{"formula": "Po", "sg": "R-3m", "case": "(10-10) surface, 12.4 Å film", "xc": "HSE", "density of states within about 0.2 eV of the Fermi level [states/eV per atom]": 0.246}
{"formula": "MnPd₁₀", "sg": "C2/m", "xc": "GAM", "net moment [μB per atom]": 0.6}
{"formula": "K₅AuI₄", "sg": "I4/mmm", "xc": "SevenNet-l3i5+D3(BJ) (machine-learned potential)", "bulk modulus [GPa]": 13}
{"formula": "ordered WS₀.₂₅Te₁.₇₅", "sg": "Cm", "case": "Sb_Te (site 2 of 7), substituted fraction x = 1/14", "xc": "HSE", "remark": "doubtful: it includes the strain energy of another functional's geometry", "substitution energy [eV]": 1.3}
{"formula": "PtAu₄Ag", "sg": "Cmc2₁", "case": "neutral Ag_Pt, relative to the pure elements, supercell of 36 atoms", "xc": "GGA-PBEsol", "remark": "doubtful", "defect formation energy [eV]": -0.2}
{"formula": "Mn₂SSe₂", "sg": "R3̄m", "xc": "rVV10", "volume [Å³ per atom]": 20}
{"formula": "WMoSSe₃", "sg": "P2₁/m", "xc": "r2SCAN+D3(BJ)-ATM", "remark": "doubtful", "mean electron mass [electron masses]": 0.85}
{"formula": "Nb₅Ru₆Pd (001) surface", "sg": "Immm", "case": "12.7 Å thick", "xc": "r2SCAN+SOC", "work function [eV]": 4.6}
{"formula": "AsNbO₄", "sg": "P2₁", "case": "neutral V_As, periodic cell with 24 atoms", "xc": "HSE", "computed widest gap near the Fermi level [eV]": 1.991, "computed gap between filled and empty levels [eV]": 1.907, "net spin moment of the cell [μB]": 1, "largest spin moment on one atom [μB]": 0.174}
{"formula": "CaRh₂B₂ (010) surface", "sg": "Fddd", "case": "9.2 Å thick", "xc": "DFT-LDA", "density of states within about 0.2 eV of the Fermi level [states/eV per atom]": 0.401}
{"formula": "Pt₃In", "sg": "I4/mmm", "xc": "OFR2", "density of states within about 0.2 eV of the Fermi level [states/eV per atom]": 0.879, "mean Fermi velocity [10⁵ m/s]": 3.392}
{"formula": "Hf₂Zr₂Nb₃N₇ (001) surface", "sg": "C2/m", "case": "14.0 Å thick", "xc": "optB88-vdW", "density of states within about 0.2 eV of the Fermi level [states/eV per atom]": 0.343}
{"formula": "Pt₅SSe₅Te₄", "sg": "P3m1", "case": "Sb_Se (site 4 of 5), substituted fraction x = 1/15", "xc": "r2SCAN+D3(BJ)", "lattice constant a [Å]": 3.856, "lattice constant c [Å]": 25.80, "mean distance from the doped site to its 3 nearest neighbours [Å]": 2.664, "change in volume per atom [%]": 0.181}
{"formula": "Hf₄ZrS₂Se₈", "sg": "P3m1", "case": "neutral V_Se (site 5 of 8), relative to the pure elements, supercell of 45 atoms", "xc": "rVV10", "defect formation energy [eV]": 3.0}
{"formula": "Cs₂TcBr₄I₂ (100) surface", "sg": "I4/mmm", "case": "7.8 Å thick", "xc": "PET-OMat-S (machine-learned potential)", "surface energy [J/m²]": 0.0}
{"formula": "Ga₆P₂AsSb₃", "sg": "P3m1", "case": "Ge_Sb (site 2 of 3), substituted fraction x = 1/9", "xc": "vdW-DF", "remark": "doubtful: it includes the strain energy of another functional's geometry", "substitution energy [eV]": 0.4}
{"formula": "cubic boron arsenide (110) surface", "case": "22.0 Å thick", "xc": "LAK", "electron affinity [eV]": 4.6}
{"formula": "V3C2Si", "sg": "P63/mmc", "xc": "HSEsol", "density of states within about 0.4 eV of the Fermi level [states/eV per atom]": 0.501}
{"formula": "Rh₂PdPtO₄", "sg": "P2/m", "xc": "r²SCAN", "volume [Å³ per atom]": 12}
{"formula": "Cr₃Pd₇ (110) surface", "sg": "C2/m", "case": "14.9 Å thick", "xc": "GGA-PBEsol", "remark": "not the ground state", "net moment [μB per atom]": 1.0}
{"formula": "MnPd₁₄Cu", "sg": "P4/mmm", "case": "neutral V_Pd (site 3 of 5), periodic cell with 32 atoms", "xc": "GGA-PBEsol", "density of states within about 0.4 eV of the Fermi level [states/eV per atom]": 1.378, "spin polarisation near the Fermi level [%]": 5.63, "net spin moment of the cell [μB]": 10.4, "largest spin moment on one atom [μB]": 3.910}
{"formula": "Na3Sr3AsSb2", "sg": "P-62m", "xc": "GGA-PBEsol", "volume [Å³ per atom]": 30}
{"formula": "CaPdAgSi₂ (100) surface", "sg": "I4̄m2", "case": "8.4 Å thick", "xc": "r2SCAN+D3(BJ)", "remark": "doubtful", "density of states within about 0.2 eV of the Fermi level [states/eV per atom]": 0.467}
{"formula": "Hf2S2SeTe", "sg": "P1", "case": "N substituting for S (site 2 of 4), 1 in 8", "xc": "r2SCAN+D3(BJ)", "remark": "doubtful", "substitution energy [eV]": 1.4}